1. YWN3 (C2/m): r2SCAN shifted to the HSE06 gap refractive index n at 27° from [100] (λ = 589 nm) 2.63, refractive index n_b at 589 nm 3.20, n (λ = 589 nm, E at 24° to c) 3.27
2. Mg2MoO4 (P4_122): r2SCAN+U shifted to the HSE06 gap n(E ⊥ c) at 589 nm 2.21, refractive index along the c axis at 589 nm 2.03
3. C9H11ClN4 (P-1): r2SCAN+rVV10 shifted to the HSE06 gap refractive index at 589 nm for light polarized at 24° to b 1.53, refractive index n at 20° from [100] (λ = 589 nm) 1.76, n (λ = 589 nm, E at 35° to c) 2.14
4. C12H9Cl4NO (P-1): r2SCAN+rVV10 shifted to the HSE06 gap refractive index n at 4° from [100] (λ = 589 nm) 1.77, n (λ = 589 nm, E at 39° to c) 1.83, refractive index at 589 nm for light polarized at 53° to b 1.97
5. Sr3S2I2 (C2/m): r2SCAN+rVV10 shifted to the HSE06 gap refractive index n at 29° from [100] (λ = 589 nm) 2.01, refractive index n_b at 589 nm 2.02, n (λ = 589 nm, E at 21° to c) 2.02
6. Rb3CePm2S6 (C2/m): r2SCAN+rVV10 shifted to the HSE06 gap refractive index along c* at a wavelength of 589 nm 1.99, refractive index n_b at 589 nm 2.09, refractive index n along [100] at λ = 589 nm 2.09
7. Y2NiCoO6 (P21/c): r2SCAN+U shifted to the HSE06 gap refractive index along c* at a wavelength of 589 nm 3.76, refractive index n along [100] at λ = 589 nm 4.09, refractive index n_b at 589 nm 4.62
8. Co4TeO8 (P-1): r2SCAN+U shifted to the HSE06 gap n (λ = 589 nm, E at 18° to c) 2.03, refractive index at 589 nm for light polarized at 58° to b 2.39, refractive index n at 30° from [100] (λ = 589 nm) 2.59
9. EuRhF6 (P-1): r2SCAN shifted to the HSE06 gap refractive index n at 36° from [100] (λ = 589 nm) 2.30, refractive index at 589 nm for light polarized at 33° to b 2.61, n (λ = 589 nm, E at 34° to c) 3.31
10. C20H20CuF6N4P (I-4): r2SCAN+rVV10 shifted to the HSE06 gap n(E ⊥ c) at 589 nm 1.80, refractive index along the c axis at 589 nm 1.74
11. CaLuGaO4 (Pnma): r2SCAN shifted to the HSE06 gap refractive index n along [100] at λ = 589 nm 1.83, refractive index n_b at 589 nm 1.84, refractive index along the c axis at 589 nm 1.84
12. KIrTeO6 (Imma): r2SCAN shifted to the HSE06 gap refractive index n along [100] at λ = 589 nm 4.47, refractive index n_b at 589 nm 2.28, refractive index along the c axis at 589 nm 2.51